HSE run on antiferrodistortive TiSrO3, Os_Ti defect, total magnetic moment 3 μB for q = +1 and 2 μB for q = 0 (remark: depends on the cell's size; may include a distortion of the host itself) finished: offset ΔQ of the potential energy curve minima for charge states +1 and 0 = 1.47 amu^½ Å, largest atom displacement on changing charge state, +1/0 = 0.08 Å
DD-r2SCAN run on c-Si, Cr_i–In_Si pair, ground-state configuration in each charge state finished: defect relaxation volume for q = 0 = 18.4 Å3, strain derivative of the formation energy in charge state 0 under tensile biaxial strain in the (001) plane = -144 meV/%, strain derivative of the defect formation energy for uniaxial stress along [110] (tensile strain positive), charge state 0, minimum over defect orientations = -77 meV/%, maximum ∂E_form/∂ε over orientations, uniaxial tension along [110] with lateral relaxation, charge state 0 = -57 meV/%
PBEsol + non-self-consistent spin-orbit coupling on rescaled r2SCAN geometries run on IrSi (space group Pnma), free-standing 0.86 nm diameter [001] nanowire, 26 atoms per repeat, as Ir13Si13 finished: density of states at the Fermi level = 0.549 states/(eV atom)
rev-vdW-DF2 run on the reaction MoO2I2* + Zn* → MoO2I* + ZnI* on Mo(110) precovered with 14.3 Zn per nm², 1.12 nm² cell (remark: this method missed its lab check on clean surfaces' barriers; an adsorbed state may be short-lived; it may split as it lands; no saddle, as the path falls straight to the products) finished: ΔE_max of the proposed path vs. separately adsorbed reactants = 0.02 eV
HSE06-D3(BJ)//r2SCAN+rVV10 with a ωB97M-V cluster correction run on α-quartz SiO2(0001) surface with 9.7 F atoms/nm², etch step (*O)2SiF2 + HF(g) + H2O(g) → (*O)SiF3 + *OH + H2O(g) (HF breaking the Si-O back bond, with H2O as the proton's relay), cell area 1.44 nm² (remark: not checked against measurements; a better way to the gas may need less; a state may be no true minimum) finished: desorption energy E_des of the volatile product = 0.56 eV
r2SCAN on r2SCAN+rVV10 geometries run on BPSG with an atomic ratio B:P:Si = 3:2:14 (modeled as Si28B6P4O75), reaction P=O + HCl → P(Cl)-OH of one molecule with one P=O bond, for a typical P=O bond of 1.45 Å, d(P–O) = 1.45, 1.57, 1.57, 1.58 Å at the attacked P, doubly bonded O coordinated to 1 P (remark: not checked against measurements; the glass is a bond-switching model) finished: energy of the molecular precursor state relative to the gas-phase molecule plus the empty glass = -0.33 eV
r²SCAN run on amorphous In-Ga-Zn oxide (In:Ga:Zn = 2:3:1), O atom (bonded to 1 In, 1 Ga and 2 Zn; 3.76 Å from the defect) at an O vacancy (charge +2; the missing O was bonded to 1 In and 2 Ga; nearest metals Ga at 2.4 Å, In at 2.5 Å, Ga at 3.4 Å, In at 3.4 Å and Ga at 3.4 Å) (remark: not checked against measurements; a learned potential made the glass; includes a lasting rearrangement of the glass; without the cell's charged background, about 0.2 eV higher per unit of positive charge; with the core hole its sign may differ) finished: O 1s binding energy shift in the initial-state approximation, relative to the O mean in the pristine film = 0.70 eV, initial-state O 1s core-level binding energy shift relative to the same atom in the defect-free structure = 0.30 eV
RPBE on rescaled rev-vdW-DF2 geometries run on Sb substituting for one Si atom at a depth of 2.1 Å in Sc-terminated ScSi(010), c shortest, b longest axis (c < a < b) (remark: the same calculation in rev-vdW-DF2 missed its lab check on pure metals) finished: Sb-on-Si defect formation energy E_f (chemical potentials: gas-phase SbH3 − 3/2 H2 for Sb, elemental solid for Si) = -0.23 eV
rev-vdW-DF2//r2SCAN+rVV10 run on amorphous Al2O3 with 7.2×10¹⁴ F atoms/cm², ligand transfer F* + SiBr4 → Br* + SiFBr3, which hands Br to a top Al atom (originally bonded to 2 O and 2 F), 1.11 nm² supercell (remark: not checked against measurements; one patch of a glass that a learned potential made; the surface is metastable, as it has a lower form) finished: adsorption energy of the reactant in the initial state, negative when bound = -0.56 eV, reaction energy from the separated reactants to the separated products = -0.22 eV, energy of the adsorbed products relative to the separated reactants, before desorption = -0.54 eV, desorption energy of the product molecule = 0.32 eV
r²SCAN run on Sb at the Mo(110)/TiN(001) coincidence interface, 1 solute per 0.84 nm², 12:10 surface unit cell match, twist angle 26.2°, TiN strain -1.9% and -4.1% (remark: this method missed its lab check; an idealized interface, with no sites tried inside the TiN; the fracture surfaces are metastable) finished: Δ(2γ_int) per solute atom in the Rice-Wang model, solute on the Mo fracture surface (negative = embrittling) = -2.54 eV, change in work of separation per area for cleavage that leaves the solute on molybdenum = -0.48 J m⁻²
RPBE run on diffusion of oxygen in bulk ruthenium (remark: the same calculation in r2SCAN missed its lab check) finished: interstitial O migration barrier = 0.99 eV
HSE run on diamond-cubic Ge (space group Fd-3m), Si on Ge's site next to interstitial H, at the measured lattice, charge 0, spin 1/2, about C3v symmetry, nucleus: Si with 1 H at 1.59 Å and 3 Ge at 2.37 to 2.38 Å, part of the defect, 3.32 Å from the atom with the most spin (remark: this charge is never the stable one; probably depends on the cell's size; the isotropic part lacks core polarization) finished: smallest-magnitude principal value of the ²⁹Si hyperfine tensor = -127 MHz, ²⁹Si hyperfine parameter A2 (principal values ordered by magnitude) = -127 MHz, ²⁹Si HF tensor principal value Aii (largest in magnitude) = -200 MHz
harmonic transition-state theory on RPBE//rev-vdW-DF2 run on Al(C2H5)F* → Al(C2H5)* + F* on the Al-terminated Ni2Al3(10-11) surface finished: log10 k_fwd (s⁻¹) at 200 °C = 11.5, log10 k_fwd (s⁻¹) at 300 °C = 11.7, log10 k_fwd (s⁻¹) at 400 °C = 11.8, lg(k_rev/s⁻¹) at 300 °C, site-normalised, unit coverages = 8.6
r2SCAN on HSE06 geometries run on ZrHfO4 (space group Pc), W_Hf–Mg_Hf pair, polar orthorhombic phase, Hf and Zr in alternate (001) planes, charge -1, spin 1/2, about C1 symmetry, nucleus: W with 7 O at 1.92 to 2.27 Å, part of the defect and with the most spin (remark: transition-metal guests' couplings missed their lab check; the orbital term is left out, and may be large; the isotropic part lacks core polarization; in a test radical the isotropic part was over 25% off the all-electron value) finished: anisotropic ¹⁸³W hyperfine coupling constant b (A∥ = a + 2b) = -31.0 MHz
HSE06 on r2SCAN geometries run on amorphous oxide of In and Zn in the atomic ratio 5:1, In atom (bonded to 6 O at 2.16 to 2.27 Å), defect-free, melt-quenched sample 3 (remark: such values missed their lab check, which had only other elements; a learned potential made the glass) finished: indium-115 quadrupolar coupling C_Q = 123 MHz
PBEsol on r2SCAN geometries run on Re (space group P6_3/mmc), Cd_Re defect (remark: not checked against measurements) finished: dissolution energy of Cd, referenced to bulk Cd = 1.99 eV
optB88-vdW//rev-vdW-DF2 run on elementary step AlCl3* → AlCl2* + Cl* on RhAl(110) (Al/Rh termination, PF3 precoverage 3.0 nm⁻²), supercell area of 1.01 nm² (remark: the same calculation in rev-vdW-DF2 missed its lab check on clean surfaces' barriers; the layer rearranges into a higher form than its reference, and a lower one may exist; no saddle was found on the path) finished: maximum energy along the proposed reaction path, relative to the adsorbed reactant = 0.26 eV, apparent activation energy along the proposed path, relative to the reactant in the gas phase = -1.68 eV, highest energy along the proposed pathway minus the clean-surface value, both relative to the gas phase = 0.24 eV
r2SCAN-D4//ωB97X-D3(BJ) run on homogeneous gas-phase protolytic reaction between MoCl2F4 and HCl producing MoCl3F3 and HF (remark: the same calculation in ωB97M-V missed its lab check on transition metals' reaction enthalpies) finished: H(products) − H(reactants) at 298 K = 24.8 kJ/mol
r2SCAN-D4/SMD//B3LYP-D4 run on the aqueous reaction H2O2 + Ge(OH)2(GeH3)(OGeH3) → Ge(OH)2(OOH)(GeH3) + GeH3(OH), undissociated molecules at 1 mol/L in pure water, no explicit solvent (remark: checked against only a few measurements) finished: free-energy change ΔG from reactants to products at 25 °C = 6.0 kJ/mol
r2SCAN+rVV10 with HSE06 band edges run on 3R-MoS2, Pd_i defect (remark: a lower state may be missing; a further charge may be stable; a charge may not be stable) finished: highest stable charge q = 1 e, lowest stable defect charge state = 0.00 e
r2SCAN on HSE06 geometries run on w-AlN, Y_Al–Li_Al pair, charge -1, spin 1/2, about Cs symmetry, nucleus: Al with 4 N at 1.84 to 1.91 Å, 4.67 Å from the atom with the most spin, mean of 2 alike finished: e²qQ/h of ²⁷Al = -3.55 MHz, site spin magnetisation (Voronoi-cell integration) = 0.004 electrons
HSE06 on r2SCAN geometries run on amorphous In-Ga oxide (In:Ga = 2:1), Ga atom (bonded to 4 O; 3.46 Å from the defect) at an O vacancy (charge +2; the missing O was bonded to 1 In and 2 Ga; nearest metals Ga at 2.6 Å, In at 2.7 Å, In at 2.9 Å, Ga at 2.9 Å and Ga at 3.5 Å) (remark: such values missed their lab check; a learned potential made the glass; includes a lasting rearrangement of the glass; the sign means little, as η is near 1) finished: quadrupole interaction constant C_Q of the ⁷¹Ga nucleus = -17.3 MHz
RPBE//rev-vdW-DF2 run on splitting of surface-bound SiHCl3 into adsorbed SiHCl2 and one chlorine adatom on the silicon-terminated (10-12) face of TaSi2 precovered with 7.9 bromine atoms per square nanometer, supercell area of 1.53 nm² (remark: the layer has a lower arrangement that the search missed; the surface itself rearranges; the layer rearranges into a higher form than its reference, and a lower one may exist; may include a further rebuilding of the surface; only an estimate, as no saddle converged; it binds differently on the clean surface) finished: ΔETS relative to the clean surface (gas-phase reference for both) = 2.89 eV
PBE0-D3(BJ) on r2SCAN+rVV10 geometries run on silicon-rich hydrogenated amorphous silicon nitride (SiN:H) with 13% H (modelled as Si52N56H16), reaction Si-H + HBr → Si-Br + H2 of one molecule with one Si-H bond, at the bond with the lowest transition state found (remark: barely checked against measurements; the glass is a bond-switching model; probably about 0.2 eV too low, to judge by coupled cluster on molecules; the molecule may have easier ways to react) finished: activation energy relative to the molecule's lowest-energy state next to the bond = 0.32 eV
DFT-LDA run on bilayer of GaSe-type GaInS2 (S-In-Ga-S from the bottom) on SnSe2 in AbC CbbC stacking, bottom-up stacking notation, uppercase anions, strained into a commensurate 1×1 cell (remark: not checked against measurements) finished: energy relative to AbC AccA stacking = 65.06 meV per unit cell, interlayer gap Δz between the interfacial atomic planes = 3.615 Å, electrostatic potential difference (vacuum above minus vacuum below) = 330.5 mV
ωB97M(2) with measured sublimation enthalpies and rev-vdW-DF2's formation energy of the solid run on reaction Ti(CH3)2Cp2(g) + 16 SiH2I2(g) → TiSi2(s) + 2 SiI4(g) + 12 SiI2(g) + 12 CH4(g) (remark: the same calculation in ωB97M-V missed its lab check) finished: ΔH(298 K) of reaction = 5.07 eV
r²SCAN run on amorphous oxide of Ga and Zn in the atomic ratio 5:1, O atom (bonded to 3 Ga; 2.99 Å from the defect) at an O vacancy holding one H (charge -1; as H on metal; the missing O was bonded to 3 Ga; nearest metals Ga at 1.5 Å, Ga at 1.5 Å, Ga at 1.8 Å, Ga at 3.3 Å and Ga at 3.5 Å) (remark: such values missed their lab check; a learned potential made the glass; metals trap two of the electrons) finished: ¹⁷O quadrupole coupling C_Q (eQV_zz/h) = 3.48 MHz, quadrupolar asymmetry = 0.38
BEEF-vdW on rev-vdW-DF2 geometries run on bare Nb(110), ordered monolayer of the amine C12H27N (R-NH2 → RNH2*, R = dodecyl) (remark: this kind of calculation missed its lab check) finished: molecular areal density of lowest energy per molecule (candidates 3.72, 4.34 and 5.21) = 4.34 molecules/nm²
r²SCAN run on amorphous indium gallium zinc oxide with an atomic ratio of In:Ga:Zn = 5:1:3, O atom (bonded to 2 In and 2 Zn; 2.52 Å from the defect) at interstitial H (charge +1; as a hydroxyl; nearest metals In at 2.5 Å, In at 2.6 Å, Zn at 2.6 Å, In at 2.7 Å and Zn at 2.7 Å) (remark: not checked against measurements; a learned potential made the glass; without the cell's charged background, about 0.2 eV higher per unit of positive charge; with the core hole its sign may differ) finished: O 1s binding energy shift in the initial-state approximation, relative to the O mean in the pristine film = -0.07 eV, initial-state O 1s core-level binding energy shift relative to the same atom in the defect-free structure = -0.01 eV
HSE run on interstitial-type O defect near the boundary of non-crystalline HfO2 on non-crystalline Al2O3, d = 3.1 Å from interface 1 into a-HfO2, first shell: 2 Hf / 1 O (charge +2), 3 Hf (charge -2) (remark: one site in one model; a metastable level; the glass itself may hold the carrier; not converged with the cell's size; this method missed its lab check; includes rebonding) finished: vertical charge transition level above the VBM of amorphous HfO2 (charge +2 → +1) = 5.40 eV, energy gained by relaxing the defect in charge state +1 from the geometry of charge state +2 = 4.46 eV, total mass-weighted displacement, +2/+1 = 16.5 amu^½ Å
r2SCAN+rVV10//rev-vdW-DF2 run on CH3(ads) on Ir(211) at a preadsorbed hfac coverage of 1.6 nm⁻², 1.82 nm² cell, hfac: hexafluoroacetylacetonate (remark: the same calculation in rev-vdW-DF2 missed its lab check on clean surfaces; the clean surface's cell may differ in width) finished: coverage-induced change in adsorption energy from the clean surface (positive if weaker) = -0.03 eV
r2SCAN+rVV10 run on bare Co(0001), reaction WCl5 → WCl4* + Cl* (dissociative adsorption), 0.84 nm² cell finished: ZPE correction to the transition state energy, referenced to the separated reactants = 0.01 eV